DFT results

Task: estimate the r2SCAN+rVV10 result for Sb2Se3(101) with a Ti2AlN(0001) overlayer.
Answer: shortest distance across 2.39 Å and interface dipole -0.40 eV

Task: estimate the dielectric-dependent PBE0 result for amorphous Si0.9Ho0.1O1.95 on Si (remark: a learned potential made the glass; this method failed its lab check; 4f levels left out).
Answer: calculated insulator gap 8.701 eV

Task: estimate the r2SCAN+rVV10 result for P42/mnm TaO2(100) on P21/c Mg3P2O8(011) (remark: this method failed a lab check: work of separation).
Answer: work of separation 1.26 J/m²

Task: estimate the r2SCAN+rVV10 with HSE06 band edges result for a Cu3VSe4(100)/t-HfO2(001) stack.
Answer: valence offset (film less substrate) 4.48 eV and conduction offset (film less substrate) -0.13 eV

Q: What does HSE06 + SOC give for the junction between InAs and AlxGa1−xSb (x = 0.4375), strained to InAs (001)?
A: The electron barrier from the first layer into the second is 1.251 eV, the hole barrier from the first layer into the second is -0.437 eV, the calculated first layer's gap is 0.300 eV and the calculated second layer's gap is 1.113 eV.

Q: What does r2SCAN+rVV10 give for F-43m InP(110) on P4/nmm LaCuOS(102)?
A: The work of separation is 0.91 J/m², the shortest distance across is 2.20 Å and the interface dipole is 1.02 eV.

Task: estimate the r2SCAN+rVV10 result for orthorhombic perovskite BaTiO3(100) with a Pd20Te7(01-12) overlayer (remark: this method failed a lab check: work of separation).
Answer: work of separation 0.99 J/m²

Task: estimate the r2SCAN+rVV10 result for MoSi-terminated Mo3Si(001) covered by Cu3Au(111).
Answer: work of separation 3.35 J/m², work of adhesion (at most twice the metal's surface energy) 3.26 J/m², contact angle 0 degrees and spacing 2.06 Å

Q: What does HSE06 + SOC give for the junction between In0.125Ga0.875As0.125Sb0.875 and GaSb, strained to GaSb (001)?
A: The electron barrier from the first layer into the second is 0.210 eV, the hole barrier from the first layer into the second is -0.025 eV, the calculated first layer's gap is 0.404 eV and the calculated second layer's gap is 0.589 eV.

Task: estimate the r2SCAN+rVV10 result for Fm-3m SrS(100) on Pnma ThSe2(100).
Answer: work of separation 0.28 J/m², shortest distance across 3.15 Å and interface dipole -0.47 eV

Task: estimate the a dielectric-dependent hybrid + SOC result for the junction between Sr0.5Ca0.5Hf0.25Sn0.75O3 and PbHfxSn1−xO3 (x = 0.25), strained to SrHfO3 (001).
Answer: hole barrier from the first layer into the second -1.208 eV, calculated first layer's gap 5.184 eV and calculated second layer's gap 3.758 eV

Q: What does r2SCAN+rVV10 with HSE06 band edges give for an Y3Al5O12(110)/LuN(100) stack?
A: The valence offset (film less substrate) is -3.02 eV and the conduction offset (film less substrate) is 2.16 eV.

Task: estimate the r2SCAN with HSE06 band edges result for ZrCr2/ZnO(0001) (remark: this method failed its lab check).
Answer: electron barrier -1.31 eV and hole barrier 3.81 eV

Q: What does r2SCAN+rVV10 give for a Ge(110)/SiGe(110) stack, fit 2 (remark: this method missed its lab check)?
A: The valence offset (film less substrate) is 0.31 eV and the conduction offset (film less substrate) is -0.01 eV.

Q: What does r2SCAN+rVV10 give for the MgBr2 bilayer?
A: The work of separation is 0.176 J/m², the shear stiffness is 9.1 GPa/nm and the gap between the layers' outermost nuclei is 3.282 Å.

Task: estimate the r²SCAN result for an a-SiO1.71N0.19/GaN stack (remark: a learned potential made the glass).
Answer: insulator density 2.292 g/cm³ and insulator's optical permittivity 2.270

Q: What does r2SCAN+rVV10 give for Cmcm HfGe2(010) on Pm-3m PbTiO3(110)?
A: The shortest distance across is 1.93 Å and the interface dipole is 0.35 eV.

Q: What does r2SCAN+rVV10 give for HfS2(0001) with a Ba2Bi2O5(100) overlayer?
A: The work of separation is 0.53 J/m², the shortest distance across is 2.00 Å and the interface dipole is -2.10 eV.

Task: estimate the r²SCAN result for Se substituting for Ge or Si at the SiO2/Si0.75Ge0.25(001) interface (1.66×10¹⁴ per cm²) (remark: another sort of site lies lower; energies inside the oxide are probably several eV too high; a lone dopant may differ; an idealized interface; this method failed its lab check).
Answer: energy relative to the main interface site (in place of Si, in the first atomic layer of Si0.75Ge0.25) 3.57 eV, energy relative to the main interface site (in place of O, in the interface) -1.28 eV, energy relative to the main interface site (in place of O, in the interior of SiO2) -1.19 eV and energy relative to the main interface site (in place of Si, in the interior of SiO2) 7.75 eV

Q: What does r2SCAN+rVV10 with HSE06 band edges give for Si-terminated La2SiO5(010) covered by Re(0001)?
A: The electron barrier is 2.24 eV.

Q: What does a dielectric-dependent hybrid + SOC give for the junction between β-(AlxGa1−x)2O3 (x = 0.125) and β-Al0.25In0.25Ga1.5O3, strained to β-Al1.5In0.5O3 (010) (remark: this method failed a lab check: barrier for holes)?
A: The hole barrier from the first layer into the second is -0.018 eV.

Q: What does r2SCAN+rVV10 give for CeO2(111) covered by Os(0001) (remark: this method failed a lab check: a work of adhesion's change between two substrates)?
A: The work of separation is 1.87 J/m², the work of adhesion (at most twice the metal's surface energy) is 1.87 J/m² and the contact angle is 119 degrees.

Task: estimate the r2SCAN+rVV10 result for RuAl(110) on YF3(010) (β-YF3 structure).
Answer: spacing 2.04 Å

Task: estimate the r2SCAN+rVV10 result for N-terminated tungsten carbide-type TaN(0001) covered by Re(0001).
Answer: work of separation 4.50 J/m², work of adhesion (at most twice the metal's surface energy) 4.50 J/m², contact angle 66 degrees and spacing 1.54 Å